First-principles data

r2SCAN gives the oxygen vacancy complexed with fluorine in the vicinity of the interface of amorphous Al2O3 with bixbyite-type In2O3(001) (within non-crystalline Al2O3, 0.1 Å from interface no. 1) (remark: one site in one model; a nearby site is lower; a lower state of another sort isn't counted; a lower structure may be missing; not checked against measurements) a binding energy (positive if bound) relative to interstitial F 5.2 Å into the amorphous Al2O3 (Fermi level at the VBM of bixbyite In2O3) of 1.60 eV, a binding energy (positive if bound) relative to interstitial F 5.2 Å into the amorphous Al2O3 (Fermi level at mid-gap of bixbyite In2O3) of 1.60 eV and a binding energy (positive if bound) relative to interstitial F 5.2 Å into the amorphous Al2O3 (Fermi level at the CBM of bixbyite In2O3) of 1.60 eV. HSE06 predicts that an O vacancy with added F near the interface of Al2O3 on Al0.25Ga0.75N(0001) (0.8 Å into the amorphous Al2O3 from interface 1, the Ga face, (0001), of Al0.25Ga0.75N against Al2O3) (remark: one site in one model; not checked against measurements) has a binding energy (positive if bound) relative to interstitial F 5.2 Å into the amorphous Al2O3 (Fermi level at the CBM of Al0.25Ga0.75N) of -0.45 eV.